Computed values

With r²SCAN, we obtain for Hf₃As₂ (Pnma) a modulus of rigidity (G) of 73.1 GPa, an E of 187 GPa, a Poisson's ratio (μ) of 0.28, a density of 11.8 g/cm3, a bulk modulus (K) of 143 GPa and a universal anisotropy index (5G_V/G_R + K_V/K_R − 6) of 0.43.

Calculations on Cs₃W₂Cl₉ (P6₃/mmc) with r2SCAN+U+rVV10 yield a modulus of rigidity (G) of 9.3 GPa, an E of 23.4 GPa, a Poisson's ratio (μ) of 0.26, a density of 4.44 g/cm3, a bulk modulus (K) of 16.2 GPa and a universal anisotropy index (5G_V/G_R + K_V/K_R − 6) of 0.15.

With r²SCAN, we obtain for VMo₅Si₂ (P-4m2) a modulus of rigidity (G) of 143 GPa, an E of 362 GPa, a Poisson's ratio (μ) of 0.27, a density of 8.54 g/cm3, a bulk modulus (K) of 257 GPa and a universal anisotropy index (5G_V/G_R + K_V/K_R − 6) of 0.13.

With r²SCAN, we obtain for CrFeP₂ (Pmc2₁) a modulus of rigidity (G) of 130 GPa, an E of 302 GPa, a Poisson's ratio (μ) of 0.16, a density of 5.87 g/cm3, a bulk modulus (K) of 146 GPa and a universal anisotropy index (5G_V/G_R + K_V/K_R − 6) of 0.18.

Calculations on LuCoC (P4₂/mmc) with r²SCAN yield a modulus of rigidity (G) of 72.7 GPa, an E of 187 GPa, a Poisson's ratio (μ) of 0.28, a density of 9.55 g/cm3, a bulk modulus (K) of 141 GPa and a universal anisotropy index (5G_V/G_R + K_V/K_R − 6) of 1.2.

With r²SCAN, we obtain for SrYAgIn (F-43m) a modulus of rigidity (G) of 16.3 GPa, an E of 44.0 GPa, a Poisson's ratio (μ) of 0.35, a density of 5.91 g/cm3, a bulk modulus (K) of 47.6 GPa and a universal anisotropy index (5G_V/G_R + K_V/K_R − 6) of 3.4.

With r²SCAN, we obtain for Sc₄Ag₃Au₂ (P-3m1) a modulus of rigidity (G) of 20.2 GPa, an E of 56.5 GPa, a Poisson's ratio (μ) of 0.40, a density of 8.50 g/cm3, a bulk modulus (K) of 91.4 GPa and a universal anisotropy index (5G_V/G_R + K_V/K_R − 6) of 3.1.

With r²SCAN, we obtain for LaAgOTe (P4/nmm) a modulus of rigidity (G) of 32.8 GPa, an E of 84.7 GPa, a Poisson's ratio (μ) of 0.29, a density of 7.24 g/cm3, a bulk modulus (K) of 65.6 GPa and a universal anisotropy index (5G_V/G_R + K_V/K_R − 6) of 0.31.

Calculations on SrCu₂ (I4₁/amd) with r²SCAN yield a modulus of rigidity (G) of 23.7 GPa, an E of 61.8 GPa, a Poisson's ratio (μ) of 0.30, a density of 5.40 g/cm3, a bulk modulus (K) of 52.1 GPa and a universal anisotropy index (5G_V/G_R + K_V/K_R − 6) of 0.08.

Calculations on BaCaMn2O5 (P4/mmm) with r2SCAN+U yield a modulus of rigidity (G) of 88.2 GPa, an E of 218 GPa, a Poisson's ratio (μ) of 0.24, a density of 5.44 g/cm3, a bulk modulus (K) of 130 GPa and a universal anisotropy index (5G_V/G_R + K_V/K_R − 6) of 0.65.

Calculations on K2NiF4-type Sr₂HfO₄ with r²SCAN yield a modulus of rigidity (G) of 77.4 GPa, an E of 195 GPa, a Poisson's ratio (μ) of 0.26, a density of 6.51 g/cm3, a bulk modulus (K) of 133 GPa and a universal anisotropy index (5G_V/G_R + K_V/K_R − 6) of 0.29.

Calculations on Sr₂NF (R-3m) with r²SCAN yield a modulus of rigidity (G) of 37.9 GPa, an E of 94.2 GPa, a Poisson's ratio (μ) of 0.24, a density of 4.59 g/cm3, a bulk modulus (K) of 59.9 GPa and a universal anisotropy index (5G_V/G_R + K_V/K_R − 6) of 0.24.

Calculations on ordered CaTe₀.₂Se₀.₈ (I4/m) with r2SCAN+rVV10 yield a modulus of rigidity (G) of 34.6 GPa, an E of 84.5 GPa, a Poisson's ratio (μ) of 0.22, a density of 3.96 g/cm3, a bulk modulus (K) of 50.7 GPa and a universal anisotropy index (5G_V/G_R + K_V/K_R − 6) of 0.41.

With r²SCAN, we obtain for Rb₂LiPO₄ (Cmc2₁) a modulus of rigidity (G) of 15.3 GPa, an E of 40.8 GPa, a Poisson's ratio (μ) of 0.33, a density of 3.64 g/cm3, a bulk modulus (K) of 39.2 GPa and a universal anisotropy index (5G_V/G_R + K_V/K_R − 6) of 1.6.

With r²SCAN, we obtain for MgIr₄Sn₆ (I-42m) a modulus of rigidity (G) of 63.5 GPa, an E of 165 GPa, a Poisson's ratio (μ) of 0.30, a density of 10.8 g/cm3, a bulk modulus (K) of 134 GPa and a universal anisotropy index (5G_V/G_R + K_V/K_R − 6) of 0.29.

Calculations on MnPd5Ag2 (I4/mmm) with r²SCAN yield a modulus of rigidity (G) of 46.1 GPa, an E of 126 GPa, a Poisson's ratio (μ) of 0.36, a density of 10.8 g/cm3, a bulk modulus (K) of 149 GPa and a universal anisotropy index (5G_V/G_R + K_V/K_R − 6) of 1.8.

Calculations on Cu₄ZnAl (C2/m) with r²SCAN yield a modulus of rigidity (G) of 38.9 GPa, an E of 107 GPa, a Poisson's ratio (μ) of 0.38, a density of 7.85 g/cm3, a bulk modulus (K) of 145 GPa and a universal anisotropy index (5G_V/G_R + K_V/K_R − 6) of 22.

With r²SCAN, we obtain for V2RuRh (Amm2) a modulus of rigidity (G) of 95.8 GPa, an E of 254 GPa, a Poisson's ratio (μ) of 0.33, a density of 9.43 g/cm3, a bulk modulus (K) of 245 GPa and a universal anisotropy index (5G_V/G_R + K_V/K_R − 6) of 0.17.

With r2SCAN+rVV10, we obtain for RbAgCu2Cl4 (I222) a modulus of rigidity (G) of 6.8 GPa, an E of 18.2 GPa, a Poisson's ratio (μ) of 0.33, a density of 3.85 g/cm3, a bulk modulus (K) of 17.4 GPa and a universal anisotropy index (5G_V/G_R + K_V/K_R − 6) of 0.40.

Calculations on Mg₃PdIn (C2/m) with r²SCAN yield a modulus of rigidity (G) of 33.8 GPa, an E of 85.0 GPa, a Poisson's ratio (μ) of 0.26, a density of 4.75 g/cm3, a bulk modulus (K) of 58.3 GPa and a universal anisotropy index (5G_V/G_R + K_V/K_R − 6) of 0.26.

With r2SCAN+U, we obtain for MnFe₂F₆ (P4₂/mnm) a modulus of rigidity (G) of 32.1 GPa, an E of 87.4 GPa, a Poisson's ratio (μ) of 0.36, a density of 4.12 g/cm3, a bulk modulus (K) of 103 GPa and a universal anisotropy index (5G_V/G_R + K_V/K_R − 6) of 2.1.

With r²SCAN, we obtain for Mn5Ga (Cmmm) a modulus of rigidity (G) of 54.5 GPa, an E of 134 GPa, a Poisson's ratio (μ) of 0.23, a density of 6.51 g/cm3, a bulk modulus (K) of 83.1 GPa and a universal anisotropy index (5G_V/G_R + K_V/K_R − 6) of 1.6.

With r²SCAN, we obtain for BaRhNbO₆ (C2) a modulus of rigidity (G) of 35.0 GPa, an E of 91.2 GPa, a Poisson's ratio (μ) of 0.30, a density of 5.23 g/cm3, a bulk modulus (K) of 71.4 GPa and a universal anisotropy index (5G_V/G_R + K_V/K_R − 6) of 1.1.

Calculations on BiMn₂O₂(AsO₄) (Pnma) with r2SCAN+U yield a modulus of rigidity (G) of 33.9 GPa, an E of 90.4 GPa, a Poisson's ratio (μ) of 0.33, a density of 5.82 g/cm3, a bulk modulus (K) of 85.4 GPa and a universal anisotropy index (5G_V/G_R + K_V/K_R − 6) of 0.87.

Calculations on Y₈SiAs₃Te₄ (R-3m) with r2SCAN+rVV10 yield a modulus of rigidity (G) of 47.3 GPa, an E of 117 GPa, a Poisson's ratio (μ) of 0.23, a density of 5.72 g/cm3, a bulk modulus (K) of 73.1 GPa and a universal anisotropy index (5G_V/G_R + K_V/K_R − 6) of 0.86.

Calculations on MnAu₇ (Fm-3m) with r²SCAN yield a modulus of rigidity (G) of 17.8 GPa, an E of 51.4 GPa, a Poisson's ratio (μ) of 0.44, a density of 17.1 g/cm3, a bulk modulus (K) of 144 GPa and a universal anisotropy index (5G_V/G_R + K_V/K_R − 6) of 0.97.

Calculations on LaAgZnAs₂ (P3m1) with r²SCAN yield a modulus of rigidity (G) of 17.8 GPa, an E of 49.3 GPa, a Poisson's ratio (μ) of 0.39, a density of 6.72 g/cm3, a bulk modulus (K) of 73.8 GPa and a universal anisotropy index (5G_V/G_R + K_V/K_R − 6) of 9.8.

Calculations on CaAl₂Se₄ (Cccm) with r2SCAN+rVV10 yield a modulus of rigidity (G) of 23.1 GPa, an E of 58.2 GPa, a Poisson's ratio (μ) of 0.26, a density of 3.90 g/cm3, a bulk modulus (K) of 38.7 GPa and a universal anisotropy index (5G_V/G_R + K_V/K_R − 6) of 1.2.

With r²SCAN, we obtain for La₂MnPt₃Si₄ (P-4m2) a modulus of rigidity (G) of 64.5 GPa, an E of 167 GPa, a Poisson's ratio (μ) of 0.29, a density of 9.33 g/cm3, a bulk modulus (K) of 133 GPa and a universal anisotropy index (5G_V/G_R + K_V/K_R − 6) of 0.32.

With r²SCAN, we obtain for Sc₄PSe₃ (Cmmm) a modulus of rigidity (G) of 54.8 GPa, an E of 136 GPa, a Poisson's ratio (μ) of 0.24, a density of 4.64 g/cm3, a bulk modulus (K) of 88.7 GPa and a universal anisotropy index (5G_V/G_R + K_V/K_R − 6) of 0.62.

Calculations on Ba4BiSbO (I4mm) with r2SCAN+rVV10 yield a modulus of rigidity (G) of 20.5 GPa, an E of 51.5 GPa, a Poisson's ratio (μ) of 0.26, a density of 5.80 g/cm3, a bulk modulus (K) of 35.0 GPa and a universal anisotropy index (5G_V/G_R + K_V/K_R − 6) of 0.15.

With r²SCAN, we obtain for EuCu₄P₃ (P4/mmm) a modulus of rigidity (G) of 57.1 GPa, an E of 146 GPa, a Poisson's ratio (μ) of 0.28, a density of 6.94 g/cm3, a bulk modulus (K) of 111 GPa and a universal anisotropy index (5G_V/G_R + K_V/K_R − 6) of 0.37.